Calculations on Al5C3N (P63mc) with DFT (r2SCAN) yield a hole mass (in the ab plane) of 1.4 m_e.

Calculations on HoMnO3 (Pnma) with r²SCAN+U yield a hole mass (along b) of 1.8 m_e, a hole mass (along a) of 2.6 m_e and a hole mass (along c) of 4.6 m_e.

Calculations on NbCs3TeS3 (R3m) with r²SCAN+rVV10 yield a hole mass (in the ab plane) of 24 m_e and a hole mass (along c) of 19 m_e.

Calculations on TiCaO3 (Cmcm) with DFT (r2SCAN) yield a hole mass (along c) of 1.2 m_e, a hole mass (along b) of 1.4 m_e and a hole mass (along a) of 12 m_e.

With r²SCAN+rVV10, we obtain for C30H24CoN4O8 (P-1) a hole mass (along [011]) of 6.0 m_e.

Calculations on ZnLi4Br6 (Cc) with r²SCAN+rVV10 yield a hole mass (at 17° from [10−1]) of 2.9 m_e, a hole mass (along b) of 2.9 m_e and a hole mass (at 14° from [101]) of 4.3 m_e.

With r²SCAN+rVV10, we obtain for Mo2Te3Se (P3m1) a hole mass (in the ab plane) of 1.1 m_e.

Calculations on AmSr2O4 (Pbam) with DFT (r2SCAN) yield a hole mass (along c) of 2.1 m_e and a hole mass (along b) of 20 m_e.

Calculations on phase Pi (Al3Si2O10H3) with DFT (r2SCAN) yield a hole mass (at 18° from [110]) of 2.8 m_e, a hole mass (at 12° from [1−11]) of 4.8 m_e and a hole mass (at 14° from [10−1]) of 11 m_e.

With r²SCAN+rVV10, we obtain for PdGeSe3 (C2/m) a hole mass (at 16° from [101]) of 0.58 m_e, a hole mass (at 9° from [10−1]) of 1.3 m_e and a hole mass (along b) of 1.9 m_e.

With r²SCAN+rVV10, we obtain for CsCrP2SeS6 (C2) a hole mass (along a) of 2.7 m_e, a hole mass (along b) of 3.0 m_e and a hole mass (normal to the ab plane) of 6.9 m_e.

Calculations on VZrCa2O6 (C2/m) with r²SCAN+U yield a hole mass (along b) of 5.6 m_e and a hole mass (along c) of 8.9 m_e.

Calculations on C4H4N2O2 (Pbca) with r²SCAN+rVV10 yield a hole mass (along a) of 2.5 m_e, a hole mass (along c) of 3.0 m_e and a hole mass (along b) of 31 m_e.

Calculations on Pa2CrCaO8 (Cmmm) with DFT (r2SCAN) yield a hole mass (along a) of 6.5 m_e, a hole mass (along b) of 25 m_e and a hole mass (along c) of 36 m_e.

With r²SCAN+rVV10, we obtain for CsS3 (P-1) a hole mass (at 24° from [110]) of 2.8 m_e, a hole mass (at 12° from [011]) of 5.0 m_e and a hole mass (at 20° from [1−11]) of 8.7 m_e.

With r²SCAN+rVV10, we obtain for C15H13MnNO5 (P-1) a hole mass (at 13° from the normal to the ab plane) of 15 m_e and a hole mass (at 18° from a) of 33 m_e.

With DFT (r2SCAN), we obtain for V4AcGd3O16 (C222) a hole mass (along b) of 3.0 m_e, a hole mass (along c) of 3.5 m_e and a hole mass (along a) of 6.3 m_e.

Calculations on Ac4N2Te2Se (C2/m) with r²SCAN+rVV10 yield a hole mass (at 3° from the normal to the bc plane) of 0.33 m_e, a hole mass (at 3° from c) of 1.0 m_e and a hole mass (along b) of 4.3 m_e.

Calculations on Ge2P2S6 (Pc) with r²SCAN+rVV10 yield a hole mass (at 16° from [10−1]) of 1.1 m_e, a hole mass (along b) of 1.7 m_e and a hole mass (at 21° from [101]) of 4.6 m_e.

Calculations on SrUVO6 (P312) with r²SCAN+U yield a hole mass (in the ab plane) of 22 m_e and a hole mass (along c) of 5.7 m_e.

Calculations on RbICl2 (R-3m) with r²SCAN+rVV10 yield a hole mass (in the ab plane) of 2.0 m_e and a hole mass (along c) of 0.82 m_e.

With DFT (r2SCAN), we obtain for Ga4Sb2O9 (Pbam) a hole mass (along b) of 1.8 m_e, a hole mass (along a) of 2.7 m_e and a hole mass (along c) of 17 m_e.

Calculations on WFeO4Cl (P4/nmm) with r²SCAN+U+rVV10 yield a hole mass (in the ab plane) of 4.6 m_e and a hole mass (along c) of 8.4 m_e.

Calculations on Sr6ScGa(BO3)6 (R-3) with DFT (r2SCAN) yield a hole mass (in the ab plane) of 17 m_e and a hole mass (along c) of 26 m_e.